| Crystal | Case | Functional | Interatomic distance between bonded Hf and Cl atoms [Å] | Bond length between adsorbate Hf and surface N [Å] | Height above the topmost non-hydrogen atom of the adsorbate-free surface [Å] |
|---|---|---|---|---|---|
| bare TiN(100) | Hf atom (bonded to 4 Cl, and to N of the surface) of intact adsorbed HfCl4, coverage 0.86 per nm² | r²SCAN+rVV10 | 2.45 | 2.02 | 2.2 |